DFT results

[DD-RSH-CAM] NaAlH4 (Cmcm): calculated band gap = 8.02 eV
[B1WC] Mg2CdZnS4 (P3m1): calculated band gap = 2.99 eV
[r²SCAN] Mn₄ScTi (F-43m, no. 216), -3% biaxial strain in the (111) plane, other dimensions held (remark: doubtful): calculated band gap = 0.00 eV
[r²SCAN] Ag₂La₂O₅ (C2/m, no. 12), -4.5% biaxial strain in the (100) plane, other dimensions held: calculated band gap = 0.00 eV
[DD-RSH-CAM] F₃FrK₂ (P-3m1, no. 164), +2.4% uniaxial strain along [0001], other dimensions held (remark: doubtful: the differences between the cells may be largely numerical noise or rounding): calculated band gap = 10.81 eV
[GW (G0W0@HSE06)] GaAs (P42/mnm), +3.6% biaxial strain in the (001) plane: calculated band gap = 1.02 eV; vs experiment: unstrained GaAs (phase not stated): band gap 1.43 eV (E0 gap)
[LC-ωPBE] C₃N₆Y₂ (C2/m, no. 12), +2.4% biaxial strain in the (001) plane, other dimensions held: calculated band gap = 8.77 eV
[HSEsol] cubic diamond (carbon), -3% biaxial strain in the (110) plane: calculated band gap = 4.73 eV; vs experiment: unstrained C (diamond, Fd-3m): band gap 5.47 eV (300 K)
[BEEF-vdW] CsSrCl3 (P4/mbm): calculated band gap = 5.21 eV
[HSE06+D3(BJ)] HfSSe (P3m1, no. 156), -0.8% biaxial strain in the (0001) plane: calculated band gap = 0.69 eV
[HSE12] InAl4N3As2 (R3m), on the lattice of InGa4N3As2: calculated band gap = 0.00 eV
[HISS] HfZr3Cu2 (P4mm), on the lattice of HfZr3Au2: calculated band gap = 0.00 eV
[HSE06+D3(BJ)] Pt₂S₄Se₂Sn (P3m1, no. 156), -1.5% uniaxial strain along [1-100]: calculated band gap = 0.75 eV
[HSE] InN₄ScY₂ (Cm, no. 8): calculated band gap = 2.01 eV
[DD-RSH-CAM] CaIn₂Se₄ (Fd-3m, no. 227): calculated band gap = 2.14 eV
[GGA-PBEsol] NaScSeTe (I2₁2₁2₁, no. 24): calculated band gap = 1.91 eV